First-principles data

When gaseous Co(Si(OH)3)Cp is calculated with r²SCAN-D4//ωB97X-D3(BJ) (remark: a ground state's spin is unsure), the energy of the S = 1/2 state relative to the S = 3/2 state is -10.1 kJ mol⁻¹.